Computed values

## Al on Zn's site with added H near the interface of amorphous HfO2 on amorphous InGaZn4O7, 6.8 Å into the amorphous InGaZn4O7 from interface 1
r2SCAN results
remark: one site in one model; this method missed its lab check
O-H bond length (charge state +2): 0.971 Å
harmonic O-H stretch wavenumber (charge state +2): 3646 cm-1
anharmonic O-H stretch wavenumber (charge state +2): 3455 cm-1
harmonic O-D stretch wavenumber (charge state +2): 2654 cm-1
anharmonic O-D stretch wavenumber (charge state +2): 2553 cm-1

## an O vacancy with added H near the interface of amorphous HfO2 on amorphous InGa3Zn2O8, 1.0 Å into the amorphous HfO2 from interface 1
r2SCAN results
remark: one site in one model; the passivant doesn't stay bonded at the defect; this method missed its lab check
O-H bond length (charge state +3): 0.984 Å
harmonic O-H stretch wavenumber (charge state +3): 3386 cm-1
anharmonic O-H stretch wavenumber (charge state +3): 3110 cm-1
harmonic O-D stretch wavenumber (charge state +3): 2465 cm-1
anharmonic O-D stretch wavenumber (charge state +3): 2320 cm-1

## In-site Hf with added H close to the a-Al2O3/a-In3GaZn2O8 interface, within non-crystalline In3GaZn2O8, 2.4 Å from interface no. 1
r2SCAN results
remark: one site in one model; this method missed its lab check
O-H bond length (charge state +2): 0.972 Å
harmonic O-H stretch wavenumber (charge state +2): 3642 cm-1
anharmonic O-H stretch wavenumber (charge state +2): 3454 cm-1
harmonic O-D stretch wavenumber (charge state +2): 2651 cm-1
anharmonic O-D stretch wavenumber (charge state +2): 2551 cm-1

## O vacancy plus added H and F near the interface between amorphous Al2O3 and the amorphous InGaZnO4 beneath it, within non-crystalline Al2O3, 0.4 Å from interface no. 2
r2SCAN results
remark: one site in one model; this method missed its lab check
O-H bond length (charge state +2): 0.969 Å
harmonic O-H stretch wavenumber (charge state +2): 3701 cm-1
anharmonic O-H stretch wavenumber (charge state +2): 3519 cm-1
harmonic O-D stretch wavenumber (charge state +2): 2694 cm-1
anharmonic O-D stretch wavenumber (charge state +2): 2597 cm-1